Simulation summary

When β-ZrSi (-1.2% uniaxial strain along [010]) is calculated with DFT (PBEsol) (remark: without LO-TO splitting), the highest zone-center phonon is 409 cm-1.